Simulation summary

Within RPBE+D4, W diffusion along the coincidence interface of Ru(0001) with two sheets of graphene (matched at 13:16 surface cells, rotated by 13.9°, graphene strained by -1% and -1%) (remark: the same calculation in r2SCAN missed its lab check; an idealized interface; its electronic state is unsure; its dispersion energy is unsure) is found to have an energy of the substitutional W above the most stable state of W there of 0.00 eV and an energy of the pair of substitutional W and a vacancy on Ru sites above the most stable state of W there of 1.35 eV. Within r²SCAN, diffusion of W along the fcc Rh Σ5 (210)[001] symmetric tilt GB (remark: this method missed its lab check) is found to have an energy of the substitutional W above the most stable state of W there of 0.00 eV, an energy of the pair of substitutional W and a vacancy on Rh sites above the most stable state of W there of 1.06 eV and an energy of the W interstitial or interstitialcy above the most stable state of W there of 1.17 eV.